Simulation summary

MoRh₂ [Immm] by GGA-PBEsol => ρ(300 K) 21 μΩ-cm